LiGaSnS4 (space group I-4) by PET-OMAD-S (machine-learned potential) => c44 25.21 GPa, Poisson's ratio (Voigt–Reuss–Hill average) 0.258, vL (polycrystal) 3.617 km s⁻¹, transverse acoustic velocity vT in polycrystalline form 2.066 km s⁻¹, θD from the mean sound velocity 241.5 K